First-principles data

Within r2SCAN, rhombohedral MgO3Zr in R-3 is found to have a net moment of 0.00 μB per atom. hexagonal NiSiY in P-6m2 was studied in PBEsol, where its net moment equals 0.00 μB per atom. rhombohedral La2Th2Yb in R-3m was studied in r2SCAN (remark: the magnetic order is undecided), where its net moment equals 0.09 μB per atom. orthorhombic BiCsHg in Cmcm was studied in r2SCAN+rVV10, where its net moment equals 0.00 μB per atom.